## Mo(110)/m-HfO2(010)/Mo(110) stack with 5.6 extra O atoms per nm², O vacancy (1.9 Å into the monoclinic HfO2(010) from the electrode's outer plane; nearest its centre are Mo at 2.0 Å, Hf at 2.0 Å and Hf at 2.1 Å) in a stack
PBEsol on r2SCAN geometries results
remark: atoms' shifts narrowly missed their lab check; one small model of the interface
initial-state shift in the 3d binding energy of one molybdenum atom caused by the defect centered 2.0 Å away: -0.31 eV
initial-state shift in the 4f binding energy of one hafnium atom caused by the defect centered 2.0 Å away: 0.27 eV
initial-state shift in the 4f binding energy of one hafnium atom caused by the defect centered 2.1 Å away: 0.02 eV
initial-state shift in the 1s binding energy of one oxygen atom caused by the defect centered 2.2 Å away: 0.33 eV
initial-state shift in the 1s binding energy of one oxygen atom caused by the defect centered 2.5 Å away: 0.09 eV
initial-state shift in the 3d binding energy of one molybdenum atom caused by the defect centered 2.8 Å away: -0.02 eV

## free-standing rutile (P42/mnm) TiO2(001) slab with 9 cation layers, clean surface
one-shot HSE06 on r2SCAN+rVV10 orbitals and geometries results
remark: this method missed its lab check; the k-mesh can miss a band edge
bulk-referenced ionization potential (average of the two surfaces): 6.55 eV

## β-Si3N4(0001) functionalized with NH2 at 6.0/nm² and NH at 6.0/nm², band of the symmetric N-H stretch of weakly hydrogen-bonded NH2 bonded to Si (2 modes per cell) at the reacting site before the step N-H* + SiMe2(NMe2)2 → N-SiMe(NMe2)2* + CH4, 1.5 nm² surface cell
PBEsol results
remark: such values missed their lab check in r2SCAN+rVV10
intensity-weighted ⟨ν̃_harm⟩: 3367 1/cm

## insertion channel of the gas-phase SiF2 + TiCl4 reaction leading to Ti(SiClF2)Cl3
PW6B95-D3(BJ)//ωB97X-D3(BJ) results
remark: the same calculation in ωB97M-V missed its lab check on transition metals' reaction enthalpies
ΔrH(298 K): -65.8 kJ/mol